Calculated properties

## polar o-phase (Pca21) Hf0.5Zr0.5O2 (011) film with 12 layers of metal ions and vacuum on both sides, c-axis polarization, alternating hafnium and zirconium planes, uncovered surfaces
r2SCAN+rVV10 results
remark: not checked against measurements; it may have no barrier to the lower form; only metastable
fraction of the bulk polar displacement present at the slab centre, along the bulk polar direction: 66 %
mid-film cation–anion polar displacement (in-plane magnitude): 0.195 Å
u_cation − u_anion at the slab center, projected on the normal pointing to the positive face: 0.073 Å